Computed values

When a two-atom system of uncharged K and Cd in free space (lowest-lying state found, measured from the free-atom dissociation limit) is calculated with scalar-relativistic CCSD(T) (remark: not checked against measurements), the E_int at R = 1.3 Å is 44.95 eV, the E_int at R = 1.4 Å is 31.59 eV, the E_int at R = 1.5 Å is 22.46 eV, the E_int at R = 1.6 Å is 16.19 eV, the E_int at R = 1.8 Å is 8.833 eV and the E_int at R = 2 Å is 5.099 eV.